{"formula": "WOCl adsorbed on Si-terminated tetragonal WSi2(112)", "xc": "optB88-vdW//rev-vdW-DF2", "remark": "the same calculation in rev-vdW-DF2 missed its lab check on binding energies", "harmonic free energy of adsorption at 10 Pa (200 °C) [eV]": -4.48, "harmonic free energy of adsorption at 10 Pa (300 °C) [eV]": -4.19, "harmonic free energy of adsorption at 10 Pa (400 °C) [eV]": -3.89}
{"formula": "HF adsorbed on the Co (0001) facet", "xc": "rev-vdW-DF2", "remark": "this method missed its lab check on binding energies", "harmonic free energy of adsorption at 10 Pa (200 °C) [eV]": 0.72, "harmonic free energy of adsorption at 10 Pa (300 °C) [eV]": 0.90, "harmonic free energy of adsorption at 10 Pa (400 °C) [eV]": 1.07}
{"formula": "CH₂CHCHCH₂ adsorbed on the Ru (101̄5) facet", "xc": "RPBE//rev-vdW-DF2", "remark": "the same calculation in rev-vdW-DF2 missed its lab check on binding energies", "harmonic free energy of adsorption at 10 Pa (200 °C) [eV]": -0.70, "harmonic free energy of adsorption at 10 Pa (300 °C) [eV]": -0.43, "harmonic free energy of adsorption at 10 Pa (400 °C) [eV]": -0.16}
{"formula": "CH₃CCH adsorbate on Al-terminated γ-TiAl (110)", "xc": "RPBE//rev-vdW-DF2", "remark": "the same calculation in rev-vdW-DF2 missed its lab check on binding energies", "harmonic free energy of adsorption at 10 Pa (200 °C) [eV]": -0.21, "harmonic free energy of adsorption at 10 Pa (300 °C) [eV]": 0.06, "harmonic free energy of adsorption at 10 Pa (400 °C) [eV]": 0.32}
{"formula": "CH₂CNH adsorbed on the Rh (111) facet", "xc": "rev-vdW-DF2", "remark": "this method missed its lab check on binding energies", "harmonic free energy of adsorption at 10 Pa (200 °C) [eV]": -0.97, "harmonic free energy of adsorption at 10 Pa (300 °C) [eV]": -0.68, "harmonic free energy of adsorption at 10 Pa (400 °C) [eV]": -0.40}
{"formula": "Al(C₂H₅)₂Cl adsorbed on NiAl(110) exposing both Al and Ni atoms", "xc": "rev-vdW-DF2", "remark": "this method missed its lab check on binding energies", "harmonic free energy of adsorption at 10 Pa (200 °C) [eV]": 0.01, "harmonic free energy of adsorption at 10 Pa (300 °C) [eV]": 0.28, "harmonic free energy of adsorption at 10 Pa (400 °C) [eV]": 0.55}
{"formula": "CH3CHO adsorbed on Ni/Si-terminated NiSi(111)", "xc": "rev-vdW-DF2", "remark": "this method missed its lab check on binding energies", "harmonic free energy of adsorption at 10 Pa (200 °C) [eV]": -0.63, "harmonic free energy of adsorption at 10 Pa (300 °C) [eV]": -0.35, "harmonic free energy of adsorption at 10 Pa (400 °C) [eV]": -0.07}
{"formula": "NHNH adsorbed on the Ir (211) facet", "xc": "RPBE//rev-vdW-DF2", "remark": "the same calculation in rev-vdW-DF2 missed its lab check on binding energies", "harmonic free energy of adsorption at 10 Pa (200 °C) [eV]": -1.01, "harmonic free energy of adsorption at 10 Pa (300 °C) [eV]": -0.75, "harmonic free energy of adsorption at 10 Pa (400 °C) [eV]": -0.50}
{"formula": "TaF5 adsorbed on Si-terminated TaSi2(10-12)", "xc": "rev-vdW-DF2", "remark": "this method missed its lab check on binding energies", "harmonic free energy of adsorption at 10 Pa (200 °C) [eV]": 0.51, "harmonic free energy of adsorption at 10 Pa (300 °C) [eV]": 0.75, "harmonic free energy of adsorption at 10 Pa (400 °C) [eV]": 0.99}
{"formula": "AlH2Cp adsorbed on Al/Ir-terminated IrAl(110)", "xc": "rev-vdW-DF2", "remark": "this method missed its lab check on binding energies; a bond is so stretched that an adsorbate may be little more than its pieces", "harmonic free energy of adsorption at 10 Pa (200 °C) [eV]": -2.54, "harmonic free energy of adsorption at 10 Pa (300 °C) [eV]": -2.22, "harmonic free energy of adsorption at 10 Pa (400 °C) [eV]": -1.91}
{"formula": "PH3 adsorbed on Si-terminated tetragonal MoSi2(112)", "xc": "r²SCAN+rVV10//rev-vdW-DF2", "remark": "the same calculation in rev-vdW-DF2 missed its lab check on binding energies", "harmonic free energy of adsorption at 10 Pa (200 °C) [eV]": 0.37, "harmonic free energy of adsorption at 10 Pa (300 °C) [eV]": 0.59, "harmonic free energy of adsorption at 10 Pa (400 °C) [eV]": 0.80}
{"formula": "cyclo-CH₂CH₂CH₂CH₂CH₂ adsorbed on Mo(321)", "xc": "r²SCAN+rVV10//rev-vdW-DF2", "remark": "the same calculation in rev-vdW-DF2 missed its lab check on binding energies", "harmonic free energy of adsorption at 10 Pa (200 °C) [eV]": 0.40, "harmonic free energy of adsorption at 10 Pa (300 °C) [eV]": 0.65, "harmonic free energy of adsorption at 10 Pa (400 °C) [eV]": 0.90}
{"formula": "MoCl₅(ads) on Mo₃Si(110) with Si termination", "xc": "r²SCAN+rVV10//rev-vdW-DF2", "remark": "the same calculation in rev-vdW-DF2 missed its lab check on binding energies", "harmonic free energy of adsorption at 10 Pa (200 °C) [eV]": -2.43, "harmonic free energy of adsorption at 10 Pa (300 °C) [eV]": -2.13, "harmonic free energy of adsorption at 10 Pa (400 °C) [eV]": -1.84}
{"formula": "SiF2I2 adsorbed on Si-terminated C49-TiSi2(021) (axes a < c < b)", "xc": "optB88-vdW//rev-vdW-DF2", "remark": "the same calculation in rev-vdW-DF2 missed its lab check on binding energies", "harmonic free energy of adsorption at 10 Pa (200 °C) [eV]": 0.77, "harmonic free energy of adsorption at 10 Pa (300 °C) [eV]": 1.03, "harmonic free energy of adsorption at 10 Pa (400 °C) [eV]": 1.28}
{"formula": "C2H4 adsorbed on Si-terminated Mo5Si3(110)", "xc": "optB88-vdW//rev-vdW-DF2", "remark": "the same calculation in rev-vdW-DF2 missed its lab check on binding energies", "harmonic free energy of adsorption at 10 Pa (200 °C) [eV]": -0.18, "harmonic free energy of adsorption at 10 Pa (300 °C) [eV]": 0.07, "harmonic free energy of adsorption at 10 Pa (400 °C) [eV]": 0.32}
{"formula": "CH2CCCCH2 adsorbed on Co/Si-terminated CoSi2(110)", "xc": "rev-vdW-DF2", "remark": "this method missed its lab check on binding energies", "harmonic free energy of adsorption at 10 Pa (200 °C) [eV]": -1.77, "harmonic free energy of adsorption at 10 Pa (300 °C) [eV]": -1.45, "harmonic free energy of adsorption at 10 Pa (400 °C) [eV]": -1.14}